Computed values

According to RPBE, Ni2ZrSn (1 1 0) in Fm-3m, cubic has an adsorption energy of C by RPBE of 1.53 eV, an adsorption energy of O by RPBE of -1.64 eV and an adsorption energy of C less that of O by RPBE of 3.18 eV.

At the RPBE level, Th3Rh3Sb4 (1 1 0) in I-43d, cubic shows an adsorption energy of C by RPBE of 2.94 eV.

At the RPBE level, Pt2Ge (0 0 1) in I4/mmm, tetragonal shows an adsorption energy of C by RPBE of 2.62 eV, an adsorption energy of CH3 by RPBE of 0.34 eV and an adsorption energy of C less that of CH3 by RPBE of 2.28 eV.

At the RPBE level, ZrN (11-20) in P63/mmc, hexagonal shows an adsorption energy of C by RPBE of 2.79 eV.

According to RPBE, LuIr4B4 (1 0 -1) in P2/c, monoclinic has an adsorption energy of C by RPBE of 2.46 eV.

According to RPBE, CoNiSi (0 1 3) in Pnma, orthorhombic has an adsorption energy of C by RPBE of 2.27 eV, an adsorption energy of O by RPBE of -0.16 eV and an adsorption energy of C less that of O by RPBE of 2.43 eV.

At the RPBE level, SmPt4B (0001) in P6/mmm, hexagonal shows an adsorption energy of C by RPBE of 2.21 eV, an adsorption energy of CH3 by RPBE of 0.44 eV and an adsorption energy of C less that of CH3 by RPBE of 1.78 eV.

At the RPBE level, ThNbGe (0 0 1) in P4/nmm, tetragonal shows an adsorption energy of C by RPBE of 2.03 eV.

According to RPBE, Mg4Rh7As6 (1 1 1) in Im-3m, cubic has an adsorption energy of C by RPBE of 3.23 eV.

At the RPBE level, PdInSn in Cmce, orthorhombic shows an adsorption energy of C by RPBE of 4.01 eV, an adsorption energy of CH3 by RPBE of 0.81 eV and an adsorption energy of C less that of CH3 by RPBE of 3.21 eV.

According to RPBE, L12 Fe3Pt (1 1 1) has an adsorption energy of C by RPBE of 2.19 eV, an adsorption energy of O by RPBE of -0.67 eV and an adsorption energy of C less that of O by RPBE of 2.87 eV.

According to RPBE, ReFeB4 (0 0 1) in Pmma, orthorhombic has an adsorption energy of C by RPBE of 1.28 eV, an adsorption energy of O by RPBE of -0.12 eV and an adsorption energy of C less that of O by RPBE of 1.40 eV.

According to RPBE, the (101) surface of Hf2Pt2In in P42/mnm has an adsorption energy of C by RPBE of 1.95 eV.

At the RPBE level, ordered InSe0.75S0.25 (11-20) in P63mc, hexagonal shows an adsorption energy of C by RPBE of 4.41 eV.

At the RPBE level, TbPtGe (1 0 1) in Pnma, orthorhombic shows an adsorption energy of C by RPBE of 2.85 eV.

According to RPBE, Pd13Be11Al2 (0 1 0) in Cmmm, orthorhombic has an adsorption energy of C by RPBE of 4.31 eV, an adsorption energy of CH3 by RPBE of 0.79 eV and an adsorption energy of C less that of CH3 by RPBE of 3.52 eV.